Simulation summary

Task: estimate the PBEsol result for Fe2PdNi (P3m1) (at 5 GPa).
Answer: mean atomic volume 12 Å^3/atom